Within optB88-vdW, a (010) slab of PdSeS in Pca2<sub>1</sub> (5.7 Å thick layer) (remark: doubtful: it includes the strain energy of another functional's geometry) is found to have a surface energy γ of 0.84 J/m^2.
The (100) surface of tetragonal LaOCl in P4/nmm (12.4 Å film) was studied in HSE06+D3(BJ)-ATM, where its ionisation energy equals 6.53 eV.
Within GGA-PBE, the V<sub>Si</sub> (q = 0) defect (site 2 of 6) in ordered Hf<sub>0.25</sub>Zr<sub>0.5</sub>Ti<sub>0.25</sub>Si<sub>2</sub> in Cm (24 atoms/cell) is found to have an average outward movement of the atoms coordinating the defect site of -0.062 Å and a largest host-atom relaxation distance of 0.298 Å.
ScGe<sub>2</sub>SbSe<sub>5</sub> in P3m1 was studied in DFT-LDA (remark: doubtful: it includes the strain energy of another functional's geometry), where its formation energy from the elements equals -0.63 eV per atom.
Within HSE, ordered Zn<sub>0.5</sub>Hg<sub>0.5</sub>Te in R3m is found to have a calculated VBM–CBM gap of 0.68 eV.
Co<sub>2</sub>Ni<sub>2</sub>Cu<sub>3</sub>Pd in Pmm2 was studied in GGA-PBE, where its volume equals 11.9 Å3/atom.
ordered ZnTe<sub>0.5</sub>Se<sub>0.5</sub> in P-4m2 was studied in r2SCANh, where its calculated VBM–CBM gap equals 2.12 eV. In experiments on ZnTe0.5Se0.5 (alloy, F-43m), the band gap is 2.12 eV.
Within LAK, zinc blende Si<sub>0.5</sub>Ge<sub>0.5</sub> in F-43m (remark: doubtful: it includes the strain energy of another functional's geometry) is found to have a formation energy from the elements of 0.04 eV per atom.
The Sc<sub>Hf</sub> defect in rock salt hafnium monocarbide (substitution level 1/16) was studied in PET-OMat-S (machine-learned potential), where its substitutional energy equals 1.18 eV.
A (11-20) slab of rhombohedral perovskite LaCuO<sub>3</sub> (8.2 Å thick layer) was studied in GGA-PBEsol, where its N(E) within ~0.2 eV of E<sub>F</sub> equals 0.444 states/eV per atom.
The K<sub>Ba</sub> defect in BaPtP in P2<sub>1</sub>3 (dopant: K, 12.5%) was studied in GGA-PBE, where its length of lattice vector a equals 6.586 Å, its average nearest-neighbor distance at the 20-coordinate dopant site equals 3.690 Å and its volumetric strain based on volume per atom equals -0.478 %.
Y3ScPt4Bi4 in P-43m was studied in GGA-PBEsol, where its volume equals 24.0 Å3/atom.
Within GGA-PBEsol, the Sr<sub>Lu</sub> defect in xenotime-type lutetium orthophosphate (substitution level 1/6) (remark: doubtful: the moment doesn't fit the electron count, so bands are partly filled on this k-mesh) is found to have a net magnetic moment of the simulation cell (spin only) of 0.552 μ_B and a largest atomic spin magnetic moment of 0.050 μ_B.
Within rev-vdW-DF2, the Li<sub>i</sub> (q = 0) defect in boron nitride (BN) in P-6m2 (B-rich limit, 48-atom supercell) is found to have a defect formation energy of 1.95 eV.
Within GGA-PBE, the Li<sub>Sn</sub> defect in Cd<sub>2</sub>SnSe<sub>3</sub> in P-3m1 (substitution level 1/4) is found to have a N(E) within ~0.4 eV of E<sub>F</sub> of 0.162 states/eV per atom.
Within GGA-PBE, the V<sub>Ba</sub> (q = 0) defect in Ba<sub>2</sub>NbSnO<sub>6</sub> in P4/mmm (30-atom supercell, elemental reference states) is found to have a defect formation energy of 2.77 eV.
Ag<sub>3</sub>Li<sub>2</sub>Cd in P-3m1 was studied in PBE+D3(BJ) (remark: doubtful: it includes the strain energy of another functional's geometry), where its ΔH<sub>mix</sub> relative to AgCd (Pm-3m) and AgLi (Pm-3m) equals -25.46 meV per atom.
Within HSE03, the Sn<sub>Ga</sub> defect in a sheet of gallium monosulfide (GaS) (substitution level 1/18) is found to have an electron affinity χ of 4.04 eV.
Within r2SCAN+rVV10, a neutral Sn vacancy (next to 6 I) in Sn2BrI3 in P3m1 (24-atom cell) (remark: doubtful) is found to have a net magnetic moment of the simulation cell (spin only) of 1.997 μ_B.
A (010) slab of InAl<sub>2</sub>P<sub>3</sub> in Imm2 (5.9 Å thick layer) was studied in HSE, where its electron affinity χ equals 5.02 eV.
Within SevenNet-0 (machine-learned potential), ordered SrHf<sub>0.5</sub>Zr<sub>0.5</sub>O<sub>3</sub> in I4/m is found to have a highest phonon frequency at q = 0 for the cell used in the calculation of 785.4 cm-1.
BiSb3S3Te3 in Cm was studied in DFT-LDA, where its volume equals 27.3 Å3/atom.
Within MS2, orthorhombic OsB2 in Pmmn is found to have a N(E) within ~0.4 eV of E<sub>F</sub> of 0.211 states/eV per atom.
Within GGA-PBEsol, Al substituting for Si in NbSiC2 in R3m (14.3% Al) is found to have a length of lattice vector a of 3.212 Å, a c-axis lattice parameter of 16.46 Å, an average nearest-neighbor distance at the 4-coordinate dopant site of 2.052 Å and a volumetric strain based on volume per atom of 1.030 %.